DFT results

1. niobium nitride in Fm-3m: DFT (PBE) mean Fermi velocity 8.641 10⁵ m/s
2. CuScTe₂ in P3m1, uniaxial strain ε = -2% along [11-20]: DFT (PBE) mean transverse strain 0.651 %